Calculated properties

We ran PBEsol ΔSCF on r2SCAN+rVV10 geometries on a surface Ga atom (bonded to 3 O, and to Cl of the adsorbate; 0.1 Å above the adsorbate-free surface's top heavy atom; one of 2 alike) beside the adsorbed product of the step TiCl4 → TiCl3* + Cl* on clean β-Ga2O3(010) surface (coverage 0.73 per nm²) (remark: its lab check passed, but had no case like this; the surface is metastable, as it has a lower form; the product may have lower forms) and found that its XPS chemical shift of Ga 2p3/2 from the substrate component is 0.08 eV.